{"formula": "orthorhombic KTlCdSnSe4", "sg": "I222", "case": "in the unit cell of KTlCdSnTe4", "xc": "HSE06", "calculated band gap [eV]": 2.75}
{"formula": "rhombohedral PbZnSSe", "sg": "R3m", "xc": "SCAN", "calculated band gap [eV]": 0.55}
{"formula": "tetragonal CoGe2", "sg": "I4/mcm", "measured": "CoGe2 (phase not stated): band gap = 0 eV (metallic, no gap)", "xc": "HSE06", "calculated band gap [eV]": 0.00}
{"formula": "trigonal Co6PtNi2", "sg": "P-3m1", "xc": "HISS", "calculated band gap [eV]": 0.00}
{"formula": "Cd2Mg2SeTe3", "sg": "P3m1", "xc": "LDA", "calculated band gap [eV]": 1.13}
{"formula": "triclinic CuZnGaSe3", "sg": "P1", "case": "Cm chemical order, 71% hetero-pairs", "xc": "B3LYP", "calculated band gap [eV]": 1.44}
{"formula": "tetragonal GeS2", "sg": "I-42d", "case": "under biaxial strain of +2% in the (100) plane", "measured": "unstrained GeS2 (amorphous): optical gap = 3.07 eV", "xc": "HSE06", "calculated band gap [eV]": 3.80}
{"formula": "monoclinic MgHg2S2Se", "sg": "C2", "xc": "LDA", "calculated band gap [eV]": 0.99}
{"formula": "tetragonal HfTi5Si4", "sg": "P4/m", "xc": "HSE03", "calculated band gap [eV]": 0.00}
{"formula": "monoclinic BaAs3", "sg": "C2/m", "case": "+2% strain applied along the [001] axis", "xc": "r2SCAN-L", "calculated band gap [eV]": 0.00}
{"formula": "monoclinic InGeP", "sg": "Cm", "xc": "r²SCAN", "calculated band gap [eV]": 0.00}
{"formula": "Mo2NbW5", "sg": "Cmmm", "xc": "optPBE-vdW", "calculated band gap [eV]": 0.00}